{"formula": "Ga3AlN4", "sg": "P3m1", "case": "(11-20) surface, 7.9 Å film", "xc": "DFT-PBEsol", "mean nearest-neighbour (NN) spacing [Å]": 1.877, "extent of the slab's atomic coordinates along the surface normal [Å]": 6.418, "minimum nearest-neighbour distance [Å]": 1.791}
{"formula": "cubic aluminum monophosphide", "case": "(110) face, t_film = 7.8 Å", "xc": "DFT-PBE", "mean nearest-neighbour (NN) spacing [Å]": 2.346, "extent of the slab's atomic coordinates along the surface normal [Å]": 6.227, "minimum nearest-neighbour distance [Å]": 2.336}
{"formula": "Nb2MnSi6", "sg": "C222", "case": "(001) face, t_film = 13.1 Å", "xc": "DFT-PBE", "mean nearest-neighbour (NN) spacing [Å]": 2.501, "extent of the slab's atomic coordinates along the surface normal [Å]": 10.79, "minimum nearest-neighbour distance [Å]": 2.460}
{"formula": "RuIr", "sg": "P-6m2", "case": "(11-20) face, t_film = 5.4 Å", "xc": "DFT-PBEsol", "mean nearest-neighbour (NN) spacing [Å]": 2.555, "extent of the slab's atomic coordinates along the surface normal [Å]": 3.827, "minimum nearest-neighbour distance [Å]": 2.546}
{"formula": "VSnS3Se", "sg": "Cm", "case": "free-standing 2D crystal, 2 monolayers", "xc": "PBE+D3(BJ)", "mean nearest-neighbour (NN) spacing [Å]": 2.424, "thickness d from the bottommost to the topmost atom [Å]": 8.762, "avg. interlayer spacing [Å]": 5.651}
{"formula": "InGaAlBSb4", "sg": "Cm", "case": "(010) surface, 10.7 Å film", "xc": "DFT-PBE", "mean nearest-neighbour (NN) spacing [Å]": 2.499, "extent of the slab's atomic coordinates along the surface normal [Å]": 9.556, "minimum nearest-neighbour distance [Å]": 2.242}
{"formula": "orthorhombic osmium diboride", "sg": "Pmmn", "case": "(100) face, t_film = 5.8 Å", "xc": "DFT-PBE", "mean nearest-neighbour (NN) spacing [Å]": 1.869, "extent of the slab's atomic coordinates along the surface normal [Å]": 4.192, "minimum nearest-neighbour distance [Å]": 1.706}
{"formula": "WTiO4", "sg": "Pmma", "case": "(100) face, t_film = 7.9 Å", "xc": "DFT-PBEsol", "mean nearest-neighbour (NN) spacing [Å]": 1.863, "extent of the slab's atomic coordinates along the surface normal [Å]": 6.965, "minimum nearest-neighbour distance [Å]": 1.779}
{"formula": "MnNbAs2", "case": "(10-10)-oriented slab, ~9 Å thick, outermost As replaced by Bi", "xc": "DFT-PBE", "mean nearest-neighbour (NN) spacing [Å]": 2.562, "thickness d from the bottommost to the topmost atom [Å]": 9.599, "minimum distance d_min from a substitution site to any atom in the rest of the slab [Å]": 2.878}
{"formula": "Be3ZnS2Te2", "sg": "R3m", "case": "(11-20) surface, 7.7 Å film", "xc": "DFT-PBE", "mean nearest-neighbour (NN) spacing [Å]": 2.214, "extent of the slab's atomic coordinates along the surface normal [Å]": 6.450, "minimum nearest-neighbour distance [Å]": 2.018}
{"formula": "MoOs", "sg": "P-6m2", "case": "(11-20) face, t_film = 8.3 Å", "xc": "DFT-PBEsol", "mean nearest-neighbour (NN) spacing [Å]": 2.568, "extent of the slab's atomic coordinates along the surface normal [Å]": 6.723, "minimum nearest-neighbour distance [Å]": 2.531}
{"formula": "Au (gold)", "case": "(111)-oriented slab, ~12 Å thick, outermost Au replaced by Fe", "xc": "DFT-PBEsol", "mean nearest-neighbour (NN) spacing [Å]": 2.696}
{"formula": "Pt2Pd4GeSi2", "sg": "Amm2", "case": "(110) face, t_film = 6.9 Å", "xc": "DFT-PBE", "mean nearest-neighbour (NN) spacing [Å]": 2.392, "extent of the slab's atomic coordinates along the surface normal [Å]": 6.263, "minimum nearest-neighbour distance [Å]": 2.320}
{"formula": "Sn2PtS3Se3", "sg": "Cm", "case": "free-standing 2D crystal, 1-layer", "xc": "rVV10", "mean nearest-neighbour (NN) spacing [Å]": 2.567, "thickness d from the bottommost to the topmost atom [Å]": 3.280, "length of lattice vector a [Å]": 3.761, "b [Å]": 19.45}
{"formula": "LiBiI4", "sg": "Imma", "case": "(110) face, t_film = 12.5 Å", "xc": "DFT-PBE", "mean nearest-neighbour (NN) spacing [Å]": 2.924, "extent of the slab's atomic coordinates along the surface normal [Å]": 10.57, "minimum nearest-neighbour distance [Å]": 2.810}
{"formula": "PdNiSi2", "sg": "P21/m", "case": "(010) face, t_film = 5.1 Å", "xc": "DFT-PBE", "mean nearest-neighbour (NN) spacing [Å]": 2.292, "extent of the slab's atomic coordinates along the surface normal [Å]": 3.367, "minimum nearest-neighbour distance [Å]": 2.230}
{"formula": "Ag3In", "sg": "P-6m2", "case": "(11-20) surface, 9.2 Å film", "xc": "DFT-PBE", "mean nearest-neighbour (NN) spacing [Å]": 2.859, "extent of the slab's atomic coordinates along the surface normal [Å]": 8.413, "minimum nearest-neighbour distance [Å]": 2.809}
{"formula": "WGe2 (tungsten digermanide)", "sg": "I4/mmm", "case": "(100) face, t_film = 5.0 Å", "xc": "DFT-r2SCAN", "mean nearest-neighbour (NN) spacing [Å]": 2.542, "extent of the slab's atomic coordinates along the surface normal [Å]": 3.539, "minimum nearest-neighbour distance [Å]": 2.380}
{"formula": "alpha-divanadium pentoxide", "case": "(010) face, t_film = 5.8 Å", "xc": "DFT-r2SCAN", "mean nearest-neighbour (NN) spacing [Å]": 1.701, "extent of the slab's atomic coordinates along the surface normal [Å]": 4.395, "minimum nearest-neighbour distance [Å]": 1.599}
{"formula": "fcc indium metal", "case": "(001) face, t_film = 9.6 Å", "xc": "DFT-PBE", "mean nearest-neighbour (NN) spacing [Å]": 3.367, "extent of the slab's atomic coordinates along the surface normal [Å]": 7.181}
{"formula": "alpha-titanium", "case": "(0001) face, t_film = 9.2 Å", "xc": "DFT-PBEsol", "mean nearest-neighbour (NN) spacing [Å]": 2.706, "extent of the slab's atomic coordinates along the surface normal [Å]": 6.661, "minimum nearest-neighbour distance [Å]": 2.706}
{"formula": "monoclinic cobalt monogermanide", "case": "(100) face, t_film = 17.1 Å", "xc": "DFT-PBEsol", "mean nearest-neighbour (NN) spacing [Å]": 2.356, "extent of the slab's atomic coordinates along the surface normal [Å]": 15.74, "minimum nearest-neighbour distance [Å]": 2.287}
{"formula": "Cu2ClBr", "sg": "Pmc21", "case": "(010) surface, 19.9 Å film", "xc": "DFT-PBEsol", "mean nearest-neighbour (NN) spacing [Å]": 2.310, "extent of the slab's atomic coordinates along the surface normal [Å]": 18.05, "minimum nearest-neighbour distance [Å]": 2.247}
{"formula": "Rb2ClBr", "sg": "P4/mmm", "case": "(110) face, t_film = 5.8 Å", "xc": "DFT-PBE", "mean nearest-neighbour (NN) spacing [Å]": 3.398, "extent of the slab's atomic coordinates along the surface normal [Å]": 3.041, "minimum nearest-neighbour distance [Å]": 3.343}
{"formula": "VNi2", "case": "(001)-oriented slab, ~8 Å thick, outermost Ni replaced by Pt", "xc": "DFT-PBEsol", "mean nearest-neighbour (NN) spacing [Å]": 2.446, "thickness d from the bottommost to the topmost atom [Å]": 6.466, "minimum distance d_min from a substitution site to any atom in the rest of the slab [Å]": 2.567}
{"formula": "SbInSeTe2", "sg": "R3m", "case": "free-standing 2D crystal, 2 monolayers", "xc": "PBE+D3(BJ)", "mean nearest-neighbour (NN) spacing [Å]": 2.931, "thickness d from the bottommost to the topmost atom [Å]": 16.44, "avg. interlayer spacing [Å]": 9.649}
{"formula": "PtPdSi", "sg": "I-4m2", "case": "(100) face, t_film = 8.1 Å", "xc": "DFT-r2SCAN", "mean nearest-neighbour (NN) spacing [Å]": 2.421, "extent of the slab's atomic coordinates along the surface normal [Å]": 6.050, "minimum nearest-neighbour distance [Å]": 2.403}
{"formula": "Cu4Al3", "sg": "R-3m", "case": "(11-20) face, t_film = 4.0 Å", "xc": "DFT-PBEsol", "mean nearest-neighbour (NN) spacing [Å]": 2.486, "extent of the slab's atomic coordinates along the surface normal [Å]": 2.974, "minimum nearest-neighbour distance [Å]": 2.323}
{"formula": "TiSiO4 (titanium orthosilicate)", "sg": "Cmmm", "case": "(100) face, t_film = 12.6 Å", "xc": "DFT-PBE", "mean nearest-neighbour (NN) spacing [Å]": 1.787, "extent of the slab's atomic coordinates along the surface normal [Å]": 12.19, "minimum nearest-neighbour distance [Å]": 1.682}
{"formula": "pyrite-type iridium(IV) oxide", "case": "(110) face, t_film = 3.4 Å", "xc": "DFT-PBEsol", "mean nearest-neighbour (NN) spacing [Å]": 1.882, "extent of the slab's atomic coordinates along the surface normal [Å]": 3.132, "minimum nearest-neighbour distance [Å]": 1.861}
{"formula": "GeSi2N4", "sg": "P21/m", "case": "(010) face, t_film = 6.0 Å", "xc": "DFT-PBEsol", "mean nearest-neighbour (NN) spacing [Å]": 1.691, "extent of the slab's atomic coordinates along the surface normal [Å]": 4.954, "minimum nearest-neighbour distance [Å]": 1.613}
{"formula": "FeRu", "sg": "P4/mmm", "case": "(110) face, t_film = 9.1 Å", "xc": "DFT-PBEsol", "remark": "doubtful", "mean nearest-neighbour (NN) spacing [Å]": 2.458, "extent of the slab's atomic coordinates along the surface normal [Å]": 7.252, "minimum nearest-neighbour distance [Å]": 2.398}